First-principles data

Ta2MoS6 (Cm)
functional: r²SCAN+rVV10
layer strain when freed: 0.0 %
layer spacing in the crystal: 6.11 Å
shortest contact between layers: 3.54 Å

BN (F-43m), O on N's site
functional: HSE06
net spin moment (charge +1): 0 μB
net spin moment (charge -1): 0 μB

wurtzite AlN (P63mc), defect pair of Li at the Al position and Sc at the Al position (Li_Al–Sc_Al)
functional: PBE0
binding energy (positive if they attract) (Li_Al(+1) + Sc_Al(0) → Li_Al–Sc_Al(+1)): 0.06 eV
binding energy (positive if they attract) (Li_Al(0) + Sc_Al(0) → Li_Al–Sc_Al(0)): 0.10 eV
binding energy (positive if they attract) (Li_Al(-1) + Sc_Al(0) → Li_Al–Sc_Al(-1)): 0.08 eV
binding energy (positive if they attract) (Li_Al(-2) + Sc_Al(0) → Li_Al–Sc_Al(-2)): 0.13 eV

alpha-quartz SiO2 (P3221), defect pair of C at the O position and a vacant O site (C_O–Va_O)
functional: PBE0
remark: C_O–v_O(+1) has rearranged away from the named sites
binding energy (positive if they attract) (C_O(+1) + v_O(0) → C_O–v_O(+1)): 3.04 eV

WTeO6 (R-3), (01-12) surface, ending in half a plane of O over 2 O and WTe
functional: r2SCAN
calculated gap at face: 1.72 eV

Pt2Mo-type MoNi2, (1 1 0) facet, top layer MoNi2, then MoNi2
functional: r2SCAN
surface energy: 2.47 J/m2

InGaZnO4 (P2/m), defect pair of Si at the Ga position and a vacant In site (Si_Ga–Va_In), ordered alloy phase
functional: HSE06
remark: Si_Ga–v_In can rearrange into a lower defect
binding energy (positive if they attract) (Fermi level at mid-gap): 1.03 eV
binding energy (positive if they attract) (Fermi level at the conduction band's bottom): 1.03 eV

ZnSi(As1−xPx)2 (x = 0.25) (I-42d), random solid solution
functional: r2SCAN
mixing energy: 5.2 meV/atom
interaction parameter: 0.055 eV per shared site
density: 4.42 g/cm³
volume above Vegard's law: -0.1 %

ZnPdF6 (R-3), In on Zn's site
functional: r²SCAN with HSE06 band edges
remark: further charges may be stable
emission width at 300 K (hole capture at charge 0): 0.57 eV

Ta2S (Pbcm), (0 0 1) facet, top layer half a plane of S, then Ta
functional: r2SCAN
surface energy: 0.70 J/m2

Y2RhB10 (Pbam), (100) surface, ending in half a plane of B over 2 B and, on the other side, ending in half a plane of B over Y
functional: r2SCAN
mean surface energy: 2.51 J/m²
mean tensile surface stress averaged over directions: 0.6 N/m

BaY2ZnO5 (Pnma), (0 0 1) facet, top layer BaO, then Y, from the bulk band edges
functional: r2SCAN
ionization energy: 3.86 eV

Ba3Hf2O7 (I4/mmm), (100) surface, ending in Ba3Hf2O7 over Ba3Hf2O7
functional: r2SCAN
outer atoms move out from slab middle (Ba): -0.13 Å
outer atoms move out from slab middle (Hf): -0.14 Å

PtGeSe (Pca21), Br at the Se position (Br_Se), in the growth environment that most promotes this defect
functional: r²SCAN with HSE06 band edges
remark: further charges may be stable
formation energy with Fermi level in mid gap: 0.74 eV

CuCd2GaSe4 (I-42m), (110) surface, ending in CuGaSe2 over Cd2Se2, from the bulk band edges
functional: r²SCAN+rVV10
ionization energy: 5.38 eV

ordered Hf0.5Zr0.5O2 (Pc), defect pair of Ta at the Hf position and Y at the Zr position (Ta_Hf–Y_Zr), ordered alloy phase
functional: HSE06
remark: some electrons of Ta_Hf–Y_Zr(-3) may be the host's own
binding energy (positive if they attract) (Ta_Hf(-2) + Y_Zr(-1) → Ta_Hf–Y_Zr(-3)): -0.04 eV

monoclinic HfO2 (P21/c), N on O's site next to interstitial Cu
functional: r2SCAN
remark: the host may rearrange around N_O–Cu_i(-2)
metastable transition level above valence band (-1/-2): 4.07 eV

ScTiSbO6 (P-31c), H interstitial (H_i)
functional: HSE06
remark: further charges may be stable
transition level above valence band (+1/0): 3.79 eV
transition level below conduction band (+1/0): 0.64 eV

wurtzite AlAs (P63mc), Si at the Al position (Si_Al), in the growth environment that most promotes this defect
functional: r²SCAN with HSE06 band edges
formation energy with Fermi level at valence band top (charge +1): -0.60 eV
formation energy with Fermi level at valence band top (charge 0): 1.44 eV
formation energy with Fermi level at valence band top (charge -1): 3.51 eV
formation energy with Fermi level at valence band top (charge -2): 6.47 eV

La2RhAl4Ge2 (I4/mmm), (1 0 1) facet, top layer Al, then Ge
functional: r2SCAN
work function: 3.62 eV

Ba2LaBiO6 (C2/m), F on O's site, site 4i at 0.27 0 0.19, in the growth that favours it most
functional: r²SCAN with HSE06 band edges
remark: further charges may be stable
formation energy with Fermi level at valence band top (charge +1): -1.50 eV

fergusonite YTaO4 (C2/c), Co at the Ta position (Co_Ta), in the growth environment that most promotes this defect
functional: r²SCAN with HSE06 band edges
formation energy with Fermi level at valence band top (charge -3): 10.08 eV
formation energy with Fermi level at valence band top (charge -4): 16.40 eV

CeMnSi2 (Cmcm), (0 1 0) facet, top layer Si, then Ce
functional: r2SCAN
work function: 4.61 eV

AgCu2SbSe4 (I-42m), (0 0 1) facet, top layer half a plane of Cu, then 2 Se
functional: r2SCAN
surface energy: 0.29 J/m2